DFT results

Task: estimate the rev-vdW-DF2//r²SCAN+rVV10 result for the reaction [CH3O3S]* + Hf(NMe2)4 → NMe2* + [CH3O3S]Hf(NMe2)3 (Hf(NMe2)4 = tetrakis(dimethylamido)hafnium) at a full inhibitor layer of methanesulfonic acid (bound by MeSO3H + OH* → CH3SO3* + H2O; 3.4 per nm²) on amorphous SiO2 with 4.1×10¹⁴ OH/cm² (lateral cell area: 1.45 nm²) (remark: not checked against measurements; one patch of a glass that a learned potential made; the slab has a lower form).
Answer: energy of the adsorbed products relative to the separated reactants -1.33 eV